Compound	Space group	System	Functional	Remark	Result
rock-salt lanthanum phosphide	-	substitutional vanadium on the La site	r²SCAN+rVV10 with HSE06 band edges	further charges may be stable	unpaired-electron count n_unp at a net charge of +2 0.00; unpaired-electron count n_unp at a net charge of +1 1
tellurium dioxide	Fdd2, orthorhombic	substitutional Sn on the Te site	r²SCAN with HSE06 band edges	further charges may be stable	unpaired-electron count n_unp at a net charge of 0 0.00; unpaired-electron count n_unp at a net charge of -1 1; unpaired-electron count n_unp at a net charge of -2 0.00
KNaS	Pnma	F on S's site	r²SCAN with HSE06 band edges	-	unpaired-electron count n_unp at a net charge of +1 0.00; unpaired-electron count n_unp at a net charge of 0 1
Sr3GeO5	P4/ncc, tetragonal	substitutional Ni on the Ge site	r²SCAN with HSE06 band edges	further charges may be stable	unpaired-electron count n_unp at a net charge of -1 3; unpaired-electron count n_unp at a net charge of -2 2; unpaired-electron count n_unp at a net charge of -3 1
germanium disulfide	I-42d, tetragonal	S self-interstitial	r²SCAN with HSE06 band edges	further charges may be stable	unpaired-electron count n_unp at a net charge of +2 0.00; unpaired-electron count n_unp at a net charge of +1 1; unpaired-electron count n_unp at a net charge of 0 0.00
Si2Se	Cmcm, orthorhombic	substitutional Cl on the Se site	r²SCAN+rVV10 with HSE06 band edges	-	unpaired-electron count n_unp at a net charge of +1 0.00; unpaired-electron count n_unp at a net charge of 0 1
cubic lutetia	-	substitutional Zr on the Lu site, 8a (0, 0, 0)	r²SCAN with HSE06 band edges	further charges may be stable	unpaired-electron count n_unp at a net charge of +1 0.00; unpaired-electron count n_unp at a net charge of 0 1
GeSeS	P21/c, monoclinic	Se-on-S antisite defect	r²SCAN+rVV10 with HSE06 band edges	-	unpaired-electron count n_unp at a net charge of +1 1; unpaired-electron count n_unp at a net charge of 0 0.00
YPSe3S	P-1, triclinic	substitutional F on the Se site, Wyckoff 2i, at 0.08 0.04 0.73 in direct coordinates	r²SCAN+rVV10 with HSE06 band edges	-	unpaired-electron count n_unp at a net charge of +1 0.00; unpaired-electron count n_unp at a net charge of 0 1; unpaired-electron count n_unp at a net charge of -1 0.00
8H-silicon carbide	P63mc, hexagonal	Si vacancy, Wyckoff position 2b at (1/3, 2/3, 0.12)	r²SCAN with HSE06 band edges	-	unpaired-electron count n_unp at a net charge of +2 0.00; unpaired-electron count n_unp at a net charge of +1 1; unpaired-electron count n_unp at a net charge of -1 3; unpaired-electron count n_unp at a net charge of -2 2
strontium orthogermanate	Fddd, orthorhombic	substitutional C on the O site	r²SCAN with HSE06 band edges	further charges may be stable	unpaired-electron count n_unp at a net charge of +4 0.00; unpaired-electron count n_unp at a net charge of +3 1; unpaired-electron count n_unp at a net charge of +2 0.00; unpaired-electron count n_unp at a net charge of +1 1; unpaired-electron count n_unp at a net charge of 0 2; unpaired-electron count n_unp at a net charge of -1 1
SrSc2O4	Pnma	O vacancy, site 4c at 0.07 0.25 0.57	r²SCAN with HSE06 band edges	further charges may be stable	unpaired-electron count n_unp at a net charge of +2 0.00; unpaired-electron count n_unp at a net charge of +1 1; unpaired-electron count n_unp at a net charge of 0 0.00
Sc3GaO6	R-3, rhombohedral	Ga vacancy, at (0, 0, 0.5) on the 3b Wyckoff position	r²SCAN with HSE06 band edges	-	unpaired-electron count n_unp at a net charge of -2 1; unpaired-electron count n_unp at a net charge of -3 0.00
Sr3SnAs4	Pnma	Se on As's site, site 4c at 0.18 0.25 0.79	r²SCAN+rVV10 with HSE06 band edges	further charges may be stable	unpaired-electron count n_unp at a net charge of +1 0.00; unpaired-electron count n_unp at a net charge of 0 1
W3Te2Se4	P-6m2, hexagonal	substitutional N on the Te site	r²SCAN+rVV10 with HSE06 band edges	-	unpaired-electron count n_unp at a net charge of 0 1; unpaired-electron count n_unp at a net charge of -1 0.00
MgCdTe2	R3m, rhombohedral	Te-on-Cd antisite defect	r²SCAN+rVV10 with HSE06 band edges	further charges may be stable	unpaired-electron count n_unp at a net charge of +2 0.00; unpaired-electron count n_unp at a net charge of +1 1; unpaired-electron count n_unp at a net charge of 0 0.00; unpaired-electron count n_unp at a net charge of -2 0.00